Simulation summary

At the DFT-HSE06 level, a Cd substitutional in diamond-cubic germanium (at the measured lattice, charge 0, spin 1, about C3v symmetry, nucleus: Ge with 4 Ge at 2.45 to 2.46 Å, 3.94 Å from the atom with the most spin, mean of 6 alike) (remark: probably depends on the cell's size; sensitive to the k-mesh; the isotropic part lacks core polarization) shows an isotropic ⁷³Ge hyperfine coupling a of -1.26 MHz and an axial ⁷³Ge hyperfine coupling b (A∥ = a + 2b) of -1.10 MHz.
At the DD-PBE0 on HSE06 geometries level, the Y–F complex (Y_Ge–F_O) in alpha-quartz germanium dioxide (charge -1, spin 1/2, about C1 symmetry, nucleus: Ge with 3 O at 1.77 to 1.79 Å, with the most spin) (remark: this charge is never the stable one; the isotropic part lacks core polarization) shows an isotropic ⁷³Ge hyperfine coupling a of -656 MHz and an axial ⁷³Ge hyperfine coupling b (A∥ = a + 2b) of -18.6 MHz.